Computed values

- Ti2PtNi2 (P4/mbm), (100) surface, 6.7 Å film: HISS work function Φ 3.85 eV
- Co6Hf2B, thin film exposing the (111) face, thickness ≈ 9 Å, indices referred to the ordered cell: vdW-DF-cx work function Φ 4.65 eV
- Ni2La3Ge2(100) slab (#71), t_film = 8.5 Å: r²SCAN+rVV10 work function Φ 3.21 eV
- PtMg2Sr(11-20) slab (#160), t_film = 11.5 Å: GGA-PBEsol work function Φ 3.15 eV
- SnGa2Co2(0001) slab (#164), t_film = 9.7 Å: DFT-LDA work function Φ 4.90 eV
- Au2Ta3(001) slab (#139), t_film = 15.2 Å: r²SCAN work function Φ 4.92 eV
- ScNbC2 (P63/mmc), (11-20) surface, 4.8 Å film: r²SCAN+rVV10 work function Φ 3.52 eV
- AlGa2Ca4(10-11) slab (#166), t_film = 8.7 Å: r²SCAN work function Φ 2.84 eV